Calculations on a 2D sheet of ZrAsBr (parallel-stacked bilayer, As on top of Br) with HSE06@PBE (remark: doubtful) yield an ionization energy of 5.0 eV.
With DFT (LDA), we obtain for a 2D sheet of MoTe$_2$ (molybdenum ditelluride) (2L, θ = 180°, Te atop Mo) an ionization energy of 5.0 eV.
Calculations on a sheet of ZrSeTe (two layers, parallel, Te over Se) with DFT-PBE (remark: doubtful: the smearing may have much effect on the result) yield an ionization energy of 5.3 eV.
Calculations on a sheet of InGaSSe (two layers, parallel, Se over S) with PBE+D3(BJ) (remark: doubtful) yield an ionization energy of 6.3 eV.
Calculations on a 2D sheet of WSe$_2$ (tungsten diselenide) (parallel-stacked bilayer, Se on top of W) with PBE+D3(BJ) (remark: doubtful) yield an ionization energy of 4.9 eV.
With HSEsol, we obtain for a 2D sheet of PtSe$_2$ (platinum diselenide) (bilayer, one layer rotated by 180°, Se over deeper-lying Se) (remark: doubtful) an ionization energy of 5.4 eV.
Calculations on a 2D sheet of GaSe (gallium selenide) (2L, θ = 180°, Se atop Ga) with DFT (LDA) yield an ionization energy of 5.6 eV.
Calculations on a 2D sheet of Bi$_2$SeTe$_2$ (parallel-stacked bilayer, Te on top of Bi) with HSEsol (remark: doubtful) yield an ionization energy of 6.2 eV.
Calculations on a 2D sheet of MoSe$_2$ (molybdenum diselenide) (2L, θ = 180°, Se atop Se) with DFT (LDA) yield an ionization energy of 5.6 eV.
Calculations on a 2D sheet of InSbSe$_2$Te (parallel-stacked bilayer, Te on top of Se) with PBE+D3(BJ) (remark: doubtful) yield an ionization energy of 5.6 eV.
Calculations on a two-dimensional (2D) nanosheet of Sb₂SSeTe (two monolayers in the same orientation, tellurium above selenium) with PBE+D3 (remark: doubtful) yield an ionization energy of 5.8 eV.
Calculations on a 2D sheet of Bi$_2$S$_3$ (bismuth sulfide) with revPBE+D3(BJ) yield an ionization energy of 6.3 eV.
Calculations on a sheet of InGaSe2 with HSEsol (remark: doubtful) yield an ionization energy of 6.6 eV.
With HSE06@PBE, we obtain for a sheet of CdInAlS4 (two layers, parallel, S over S) (remark: doubtful) an ionization energy of 5.7 eV.
Calculations on a sheet of SnS2 (two layers, parallel, S over S) with DFT (LDA) yield an ionization energy of 6.9 eV.
With HSE06@PBE, we obtain for a 2D sheet of PbBr$_2$ (lead bromide) (parallel-stacked bilayer, Br on top of Br) an ionization energy of 7.5 eV.
Calculations on a 2D sheet of Y$_2$Te$_2$Se with PBE+D3(BJ) yield an ionization energy of 5.7 eV.
With DFT (LDA), we obtain for a 2D sheet of WSSe (parallel-stacked bilayer, S on top of Se) (remark: doubtful) an ionization energy of 4.7 eV.
With PBE+D4, we obtain for a sheet of InGaSeTe (two layers, parallel, Se over a hollow) (remark: doubtful) an ionization energy of 4.8 eV.
Calculations on a 2D sheet of LuTlPI (2L, θ = 180°, Tl atop Lu) with rev-vdW-DF2 (remark: doubtful) yield an ionization energy of 5.5 eV.
With DFT (LDA), we obtain for a 2D sheet of PbBi$_2$Te$_4$ (lead bismuth telluride) (bilayer, one layer rotated by 180°, Te over deeper-lying Te) (remark: doubtful) an ionization energy of 5.3 eV.
Calculations on a 2D sheet of Bi$_2$Se$_3$ (bismuth selenide) (untwisted bilayer, Se over a subsurface Se site of the other layer) with PBE+D4 yield an ionization energy of 5.6 eV.
Calculations on a 2D sheet of MoS$_2$ (molybdenum disulfide) (parallel-stacked bilayer, S on top of S) with DFT (LDA) yield an ionization energy of 5.7 eV.
With DFT-PBE, we obtain for a 2D sheet of ZrSSe (parallel-stacked bilayer, Se on top of Zr) (remark: doubtful) an ionization energy of 5.6 eV.
With DFT (LDA), we obtain for a sheet of Ge2SbBiSe5 (two layers, turned 180°, Se over Sb) (remark: doubtful) an ionization energy of 5.3 eV.
Calculations on a 2D sheet of Bi$_2$Se$_2$Te with vdW-DF-cx yield an ionization energy of 6.0 eV.
Calculations on a 2D sheet of Bi$_2$Te$_3$ (bismuth telluride) (2L, θ = 180°, Te atop Te) with PBE+D3(BJ) yield an ionization energy of 5.1 eV.
Calculations on a 2D sheet of WTe$_2$ (tungsten ditelluride) (parallel-stacked bilayer, Te on top of W) with SCAN (remark: doubtful) yield an ionization energy of 4.8 eV.
Calculations on a 2D sheet of ordered In$_{0.5}$Ga$_{0.5}$S (parallel-stacked bilayer, S on top of Ga) with hybrid DFT (HSE06) (remark: doubtful) yield an ionization energy of 6.2 eV.
With HSEsol, we obtain for a sheet of SbGaSe2S (two layers, parallel, Se over S) (remark: doubtful) an ionization energy of 5.6 eV.
With DFT (LDA), we obtain for a 2D sheet of PbI$_2$ (lead iodide) (parallel-stacked bilayer, I on top of I) an ionization energy of 6.2 eV.
Calculations on a sheet of In2SeS with BLYP+D3(BJ) (remark: doubtful) yield an ionization energy of 5.8 eV.